Computed values

At the DFT-r2SCAN level, a freestanding sheet of ordered GaTe₀.₅Se₀.₅ (space group P3m1) (2 layers) shows a valence band maximum below the vacuum level of 5.19 eV. At the DFT-PBEsol level, the bismuth tantalate (110) surface (space group I4₁/amd) (5.3 Å film) shows a valence band maximum below the vacuum level of 7.49 eV.